## indium fluoride (InF2) (space group C2/c, No. 15)
r²SCAN shifted to the HSE06 gap results
refractive index in the long-wavelength limit: 1.81
optical dielectric constant: 3.28
589 nm refractive index: 1.90
Δn (long-wavelength limit): 0.047
Δn at 589 nm: 0.061
optical absorption edge at 1 μm⁻¹ (direct transitions only): 2.96 eV

## full-Heusler Ba2AuSb
r²SCAN+rVV10 shifted to the HSE06 gap results
refractive index in the long-wavelength limit: 3.91
optical dielectric constant: 15.3
589 nm refractive index: 3.15
optical absorption edge at 1 μm⁻¹ (direct transitions only): 1.34 eV
theoretical absorption edge offset above Eg: 0.38 eV
optical absorption edge at 10 μm⁻¹ (direct transitions only): 1.36 eV

## BeVF4 (space group Cmcm)
r²SCAN+U shifted to the HSE06 gap results
refractive index in the long-wavelength limit: 1.45
optical dielectric constant: 2.10
589 nm refractive index: 1.46
Δn (long-wavelength limit): 0.021
Δn at 589 nm: 0.023
Vd: 89

## yttrium copper palladium oxide (Y2CuPdO6) (space group P2_1/c, No. 14)
r²SCAN shifted to the HSE06 gap results
refractive index in the long-wavelength limit: 2.67
optical dielectric constant: 7.13
589 nm refractive index: 3.21
Δn (long-wavelength limit): 0.341
Δn at 589 nm: 0.842
optical absorption edge at 1 μm⁻¹ (direct transitions only): 2.23 eV